DFT results

Crystal & System & Theory & Remark & Result \\
\hline
amorphous HfO2 with 6.7 OH per nm² & reaction [C6H5O3P]H* + HfCl4 → [C6H5O3P]HfCl3* + HCl at a full inhibitor layer of phenylphosphonic acid (bound by PhPO3H2 + OH* → PC6H5O3* + H* + H2O; 3.3 per nm²), less one molecule per cell,, 1.19 nm² cell, gas at 10 Pa & transition-state theory on optB88-vdW//r2SCAN+rVV10 & not checked against measurements; one patch of a glass that a learned potential made; with estimated vibrations & E$_a$(from adsorbed state, 250 °C) in the Arrhenius rate law 0.70 eV; log k (base 10, k in s⁻¹) for the surface reaction from the adsorbed state at 250 °C 6.4; lg(k$_{rev}$/s⁻¹), T = 250 °C 10.3; E$_A$ (Arrhenius) for volatile product desorption at 250 °C 0.33 eV; log10[k$_{des}$(product) (s⁻¹)] at 250 °C 12.7; log10 γ (γ = reaction probability per collision) at 250 °C 0.0 \\
bare TiN(100) & reaction [C4H10Si]H* + Ru(EtCp)2 → [C4H10Si]Ru(EtCp)* + EtCpH (Ru(EtCp)2 = bis(ethylcyclopentadienyl)ruthenium) at a full inhibitor layer of butylsilane (bound by SiH3(nBu) → SiC4H11* + ½ H2; 5.6 per nm²), less one molecule per cell,, 1.78 nm² cell, gas at 10 Pa & transition-state theory on optB88-vdW//r2SCAN+rVV10 & not checked against measurements; from a constrained structure, not a true saddle; other bonds change too; with estimated vibrations & E$_a$(from adsorbed state, 250 °C) in the Arrhenius rate law 5.61 eV; log k (base 10, k in s⁻¹) for the surface reaction from the adsorbed state at 250 °C -40.5; log10 γ (γ = reaction probability per collision) at 250 °C -51.8 \\